Simulation summary

Compound; Space group; System; Method; Remark; Result
a-In–Ga–Zn–O with cation ratio In:Ga:Zn = 3:1:1; -; "O atom (bonded to 2 In and 1 Ga; 2.93 Å from the defect) at an O vacancy (charge +2; the missing O was bonded to 2 In and 1 Zn; nearest metals In at 2.6 Å, In at 2.6 Å, Zn at 2.9 Å, Ga at 3.1 Å and In at 3.5 Å)"; LAK on r2SCAN geometries; "such values missed their lab check; a learned potential made the glass; includes a lasting rearrangement of the glass"; NQCC C_Q for ¹⁷O 4.29 MHz
Rh2P (dirhodium phosphide); Fm-3m, no. 225; -; r2SCAN+rVV10//rev-vdW-DF2; not checked against measurements; enthalpy of formation at 298 K from solid Rh and black phosphorus (harmonic approximation) -0.836 eV atom⁻¹
TiB2 (titanium diboride); P6/mmm, no. 191; one H atom captured by the B monovacancy, H next to 1 B, including the vacancy's formation, H taken from H2 gas, removed B referred to the pure element; r2SCAN+rVV10 on rescaled r2SCAN geometries; not checked against measurements; "energy of solution ΔE_sol (ZPE not included) 3.05 eV; ZPE-corrected solution energy (ZPE from r2SCAN) 3.11 eV"
wurtzite GaN with oxygen substituted on 6.25% of anion sites and a compensating cation-vacancy concentration of 2.08% of cation sites; -; stress-free, Ga47N45O3 cell, lowest unconstrained path found for polarization reversal in 48 formula units; r2SCAN+rVV10; -; "transition-state cell volume normalized per cation site 23.13 Å³; axial ratio c/a of the saddle-point configuration 1.641; calculated bandgap energy (at the transition state) 1.88 eV"
CH3OH* → CH3O* + H* on Mo(110) already carrying 2.7 × 10¹⁴ CH2CHCH2/cm²; -; 1.12 nm² cell; harmonic transition-state theory on optB88-vdW//rev-vdW-DF2; "the same calculation in rev-vdW-DF2 missed its lab check on clean surfaces' barriers; any barrier to entering the layer is left out"; common logarithm of the reaction probability per surface collision from the gas phase at 300 °C, layer blocking not included 0.0
bare TiN(100) slab; -; "reaction MoF6 → MoF5* + F* at a full inhibitor layer of bis(dimethylamino)dimethylsilane (bound by SiMe2(NMe2)2 → SiC4H12N* + C2H6N*; 1.1 per nm²), less one molecule per cell,, 1.78 nm² cell, gas at 10 Pa"; transition-state theory on optB88-vdW//r2SCAN+rVV10; "not checked against measurements; a higher saddle may lie on the way; the rate leaves out the wait in a deeper state, so may be far too fast; with estimated vibrations"; "log10 of the site-normalised net rate (s⁻¹) at 250 °C, parallel reactions not considered 4.2; log10 of the site-normalised net rate (s⁻¹) at 400 °C, parallel reactions not considered 4.1; log10 of the site-normalised net rate (s⁻¹) at 550 °C, parallel reactions not considered 4.1"
La/Nb co-doped tetragonal ZrO2 (P42/nmc) with 3.12% La and 3.12% Nb on the cation sites; -; stress-free, one quasi-random Zr30LaNbO64 cell; r2SCAN+rVV10; -; "mean Bader charge on La atoms 2.15 e; mean Bader charge on Zr atoms 2.70 e; mean Bader charge on Nb atoms 2.83 e; mean Bader charge on O atoms -1.34 e"
neutral N atom interacting with a neutral Hf atom in vacuum; -; lowest electronic state found, relative to the separate atoms; scalar-relativistic ωB97M-V; not checked against measurements; "interaction energy ΔE_int at 0.5 Å 752.2 eV; interaction energy ΔE_int at 0.6 Å 414.5 eV; interaction energy ΔE_int at 0.7 Å 233.0 eV"
β-Si3N4(0001) with surface densities of 6.0 NH2/nm² and 6.0 NH/nm²; -; etch step (*N)2(*NH)Si(NH2) + HF(g) → (*N)(*NH)SiF(NH2) + *NH (HF breaking the Si-N back bond (to *N)), 1.50 nm² cell; RPBE//r2SCAN+rVV10; "r2SCAN+rVV10 missed its lab check on barriers; a higher saddle may lie on the way"; "barrier height measured from the adsorbed state 2.31 eV; energy of the transition state relative to the isolated reactants 1.81 eV"
polar orthorhombic (Pca21) Hf0.75Zr0.25O2 with La on 12.5% of the cation sites and compensating vacancies on 3.12% of the O sites; -; stress-free, one quasi-random Hf21Zr7La4O62 cell, single domain, axis 1 the long one and 3 along the polarization as counted from fluorite; hybrid DFT (HSE06); "not checked against measurements; the polar phase is strongly distorted"; "C44 76 GPa; C55 60 GPa; C66 80 GPa"
Si42C10O64 model of amorphous silicon oxycarbide containing 9 at.% carbon and no hydrogen; -; one He atom; PBE0-D3(BJ) on r2SCAN+rVV10 geometries; "not checked against measurements; the glass is a bond-switching model; in some cells the top is approximate, as no saddle converged"; "gas permeation barrier, taken as the maximum insertion energy along the easiest path through the glass with respect to the free gas (median of 5 supercells) 0.10 eV; median percolation barrier for diffusion through 5 glass cells, each measured from its deepest site 0.15 eV"
dipolar dissociation (DD) channel e⁻ + LaOF → O⁻ + [LaF]⁺ + e⁻ (gas phase); -; -; B2GP-PLYP-D3(BJ)//ωB97X-D3(BJ); not checked against measurements; 0 K thermochemical limit for the reaction 11.50 eV
amorphous SiO2 with 4.1×10¹⁴ OH/cm²; -; "MoCl5 adsorbed on a full inhibitor layer of CF3COOH (bound by CF3COOH + OH* → C2O2F3* + H2O; 3.4 per nm²), less one molecule per cell,, 1.45 nm² cell, gas at 10 Pa"; transition-state theory on optB88-vdW//r2SCAN+rVV10; "not checked against measurements; one patch of a glass that a learned potential made; the slab has a lower form; with estimated vibrations"; log10 of the equilibrium fractional coverage by the intact molecule at 400 °C, ignoring reactions -6.9
single Mn atom on freestanding 1T-SnS2 monolayer with one S vacancy in the top S layer; -; -; r2SCAN+rVV10; this method missed its lab check; "ΔETS for atom permeation, referenced to the gas-phase atom -2.34 eV; transition-state energy for passing through the sheet, relative to bulk Mn 1.11 eV; transition-state energy of through-layer migration, adatom on the pristine layer as reference 0.94 eV"
a-In2O3; -; "O atom (bonded to 4 In; to 3 In without the defect; 3.45 Å from the defect) at interstitial H (charge -1; as a hydroxyl; nearest metals In at 2.6 Å, In at 2.7 Å, In at 2.7 Å, In at 3.2 Å and In at 3.2 Å)"; HSE06 on r2SCAN geometries; "such values missed their lab check; a learned potential made the glass; it may ionize in a larger cell; metals trap two of the electrons, and in HSE06 such forms are almost never as stable as charge +1; includes a lasting rearrangement of the glass"; NQCC C_Q for ¹⁷O 5.24 MHz
TaP; I41md; free-standing 0.66 nm thick (100) film, 4 atomic layers, 300 K, current along [010]; PBEsol on rescaled r2SCAN geometries; not checked against measurements; "width-normalized ballistic conductance at ΔEF = -0.2 eV 3.33 G₀/nm; width-normalized ballistic conductance at ΔEF = -0.1 eV 3.25 G₀/nm; width-normalized ballistic conductance at ΔEF = +0.1 eV 3.29 G₀/nm; width-normalized ballistic conductance at ΔEF = +0.2 eV 3.95 G₀/nm"
InGaZnO4 (IGZO); P2/m, no. 10; (Si(Ga) + O(i)) complex, Ga and Zn ordered in rows, charge 0, spin 1/2, about C1 symmetry, nucleus: Zn with 5 O at 2.00 to 2.28 Å, 2.36 Å from the atom with the most spin; DD-PBE0 on HSE06 geometries; this charge is never the stable one; "zinc-67 nuclear quadrupole coupling constant (NQCC) -9.78 MHz; atomic spin population (Voronoi partitioning) 0.011 electrons"
the first intermediate in the aqueous cleavage of the Ta-O bond of TaO(OH)2-OTaO(OH)2 (a cluster model of Ta2O5) by HF2⁻; -; "3 further explicit waters, etchant at 1 mol/L, a path on which the metal first binds the new group; at this point: with the bond whole and a new group other than water on the metal"; ωB97M-V/SMD//B3LYP-D4; -; "Wiberg bond order between the central Ta and the leaving O 1.08; IAO charge on the central Ta atom 2.07 e; leaving-oxygen IAO charge -0.80 e; WBI of the newly formed Ta–F bond 0.58"
transition state in the aqueous cleavage of the Ge-Si bond of Ge(SiH3)2F-SiH3 (a cluster model of SiGe) by F⁻; -; "3 further explicit waters, etchant at 1 mol/L, direct path with no adduct; at this point: Ge-F forms, Ge-O forms, Ge-Si breaks and H transfer"; B3LYP-D4/C-PCM; -; "Ge–Si distance to the leaving group 4.064 Å; magnitude of the imaginary vibrational frequency 1067 cm-1"
an isolated pair of neutral N and Ti atoms; -; lowest electronic state found, spin-unrestricted; scalar-relativistic r2SCAN; -; ⟨S²⟩ value at R = 1.4 Å 0.75
an isolated pair of neutral N and Lu atoms; -; lowest electronic state found, head-on collision, by centre-of-mass energy; scalar-relativistic LDA; not checked against measurements; "minimum approach distance at an energy of 1 eV 1.358 Å; minimum approach distance at an energy of 3 eV 1.310 Å; minimum approach distance at an energy of 10 eV 1.197 Å; minimum approach distance at an energy of 30 eV 1.039 Å; minimum approach distance at an energy of 100 eV 0.839 Å; minimum approach distance at an energy of 300 eV 0.651 Å"
NbAs (niobium arsenide); I41md, no. 109; freestanding 1.18-nm-thick (001)-oriented thin film, 8 atomic layers, unlike faces with the top one Nb-terminated, with 8.3 O atoms/nm² adsorbed in an ordered layer on the top face; DFT (r2SCAN); -; N(EF) per atom of the conductor 0.274 states/(eV atom)
vacancy-compensated Mn-doped Pca2₁ HfO2, Mn on 9.38% of cation sites and vacancies on 4.69% of O sites; -; stress-free, one quasi-random Hf29Mn3O61 cell, single domain, axis 1 the long one and 3 along the polarization as counted from fluorite; DFT-PBEsol; "not checked against measurements; the polar phase is strongly distorted"; "piezoelectric coefficient e33 0.51 C m⁻²; piezoelectric coefficient e31 0.78 C m⁻²; piezoelectric coefficient e32 -0.40 C m⁻²; piezoelectric coefficient e15 -0.12 C m⁻²; piezoelectric coefficient e24 0.84 C m⁻²"
gas-phase reaction Mo(MeCp)(CO)2(NO) + NH3 → Mo(NH2)(CO)2(NO) + MeCpH; -; -; transition-state theory on ωB97M(2)//PBE0-D3(BJ); "not checked against measurements; the saddle lies below the separated products; the barrier from the reactants' complex may be much higher"; "log10(k_obs/s⁻¹) under pseudo-first-order conditions, 100 Pa co-reactant, 200 °C -16.2; log10(k_obs/s⁻¹) under pseudo-first-order conditions, 100 Pa co-reactant, 300 °C -12.8; log10(k_obs/s⁻¹) under pseudo-first-order conditions, 100 Pa co-reactant, 400 °C -10.5"